Simulation summary

Formula, Space group, System, Method, Remark, Result
Li4Ca(BO3)2, No. 58, substitutional Na impurity at the Ca site (NaCa), r2SCAN with HSE06 band edges, further charges may be stable, transition level above valence band (0/-1) 1.77 eV; transition level below conduction band (0/-1) 4.91 eV
InGaZnO4, No. 10, "Al–vacancy complex (AlZn–VGa), long-range-ordered alloy", PBE0, the host may rearrange around Al_Zn–v_Ga(+1); Al_Zn–v_Ga(-2) can rearrange into a lower defect; Al_Zn–v_Ga can rearrange into a lower defect, transition level above valence band (+1/-2) 1.80 eV